Simulation summary

When Ca4CdTl3 (space group I4/mmm, #139) is calculated with r²SCAN, the formation enthalpy is -0.50 eV atom⁻¹. When Th2NiC2 (space group I4/mmm, #139) is calculated with r²SCAN, the lowest Γ-point optical vibrational wavenumber is 85 cm-1 and the highest Γ-point phonon frequency without LO–TO splitting is 588 cm-1. We ran HSE on Ag2BeSiTe4 (space group I-42m, #121) and found that its net spin moment is 0.00 Bohr magnetons per atom. We ran r²SCAN on K2MgO2 (space group Ibam) and found that its ρ is 2.65 g cm⁻³, its E_hull (compound itself excluded from the hull) is 11 meV atom⁻¹ and its atomisation energy per atom is 3.71 eV atom⁻¹.